DFT results

Ta2Sn (No. 139)
functional: r2SCAN
density of states at the Fermi level with spin-orbit coupling: 0.40 per eV per atom

Y3Pt8Au (No. 160)
functional: r2SCAN
density of states at the Fermi level with spin-orbit coupling: 0.55 per eV per atom

LaPdPtIn (No. 164)
functional: r2SCAN
density of states at the Fermi level with spin-orbit coupling: 0.49 per eV per atom

Sn3As (No. 25)
functional: r²SCAN+rVV10
density of states at the Fermi level with spin-orbit coupling: 0.39 per eV per atom

Sc4InBiN2 (No. 187)
functional: r2SCAN
density of states at the Fermi level with spin-orbit coupling: 0.48 per eV per atom

Sr2MnPt7P3 (No. 119)
functional: r2SCAN
density of states at the Fermi level with spin-orbit coupling: 0.35 per eV per atom

DyPtAl (No. 62)
functional: r2SCAN
density of states at the Fermi level with spin-orbit coupling: 0.45 per eV per atom

CsUSe2 (P63/mmc)
functional: r²SCAN+rVV10
density of states at the Fermi level with spin-orbit coupling: 0.23 per eV per atom

BaPt3P3 (No. 223)
functional: r2SCAN
density of states at the Fermi level with spin-orbit coupling: 0.60 per eV per atom

V2FePtN (No. 123)
functional: r2SCAN
density of states at the Fermi level with spin-orbit coupling: 0.76 per eV per atom
cohesive energy per atom with spin-orbit coupling (SOC): 5.44 eV/atom

CrMnIrAl (No. 216)
functional: r2SCAN
density of states at the Fermi level with spin-orbit coupling: 0.42 per eV per atom
cohesive energy per atom with spin-orbit coupling (SOC): 4.72 eV/atom

LaSc2Te4 (No. 63)
functional: r²SCAN+rVV10
density of states at the Fermi level with spin-orbit coupling: 0.47 per eV per atom

Pt9Zn2Ga (No. 123)
functional: r2SCAN
density of states at the Fermi level with spin-orbit coupling: 0.84 per eV per atom

ScPdPtAu (No. 119)
functional: r2SCAN
density of states at the Fermi level with spin-orbit coupling: 0.32 per eV per atom

BiRh2Se2 (P21/m)
functional: r2SCAN
density of states at the Fermi level with spin-orbit coupling: 0.45 per eV per atom

CuAu4Ga (No. 65)
functional: r2SCAN
density of states at the Fermi level with spin-orbit coupling: 0.29 per eV per atom

TiPtAl (No. 190)
functional: r2SCAN
density of states at the Fermi level with spin-orbit coupling: 0.38 per eV per atom
cohesive energy per atom with spin-orbit coupling (SOC): 5.46 eV/atom

BaAu10In (Pmmm)
functional: r2SCAN
density of states at the Fermi level with spin-orbit coupling: 0.35 per eV per atom

Ta2Nb5Fe (Pbam)
functional: r2SCAN
density of states at the Fermi level with spin-orbit coupling: 0.97 per eV per atom
cohesive energy per atom with spin-orbit coupling (SOC): 6.40 eV/atom

La4IrGe (P21/m)
functional: r2SCAN
density of states at the Fermi level with spin-orbit coupling: 0.85 per eV per atom

ordered Hf0.5Ti0.5In0.5Al0.5 (No. 99)
functional: r2SCAN
density of states at the Fermi level with spin-orbit coupling: 0.71 per eV per atom

CaPtSn4 (P21/m)
functional: r2SCAN
density of states at the Fermi level with spin-orbit coupling: 0.38 per eV per atom

V12PtGa3 (No. 47)
functional: r2SCAN
density of states at the Fermi level with spin-orbit coupling: 1.02 per eV per atom

ScSn2 (No. 141)
functional: r2SCAN
density of states at the Fermi level with spin-orbit coupling: 0.48 per eV per atom

Y7OsBr12 (R-3)
functional: r²SCAN+rVV10
density of states at the Fermi level with spin-orbit coupling: 0.22 per eV per atom

TaCoNi4 (No. 191)
functional: r2SCAN
density of states at the Fermi level with spin-orbit coupling: 0.52 per eV per atom
cohesive energy per atom with spin-orbit coupling (SOC): 5.17 eV/atom

antiperovskite Sc3SnC
functional: r2SCAN
density of states at the Fermi level with spin-orbit coupling: 0.51 per eV per atom

Na3Th2PaTe6 (No. 12)
functional: r²SCAN+rVV10
density of states at the Fermi level with spin-orbit coupling: 0.42 per eV per atom

La3Pt7B2 (R-3m)
functional: r2SCAN
density of states at the Fermi level with spin-orbit coupling: 0.40 per eV per atom
cohesive energy per atom with spin-orbit coupling (SOC): 5.94 eV/atom

Rb3AuPo (No. 176)
functional: r²SCAN+rVV10
density of states at the Fermi level with spin-orbit coupling: 0.20 per eV per atom

YPdPtAl (No. 186)
functional: r2SCAN
density of states at the Fermi level with spin-orbit coupling: 0.51 per eV per atom

Y4PtZn (No. 216)
functional: r2SCAN
density of states at the Fermi level with spin-orbit coupling: 0.78 per eV per atom
cohesive energy per atom with spin-orbit coupling (SOC): 4.43 eV/atom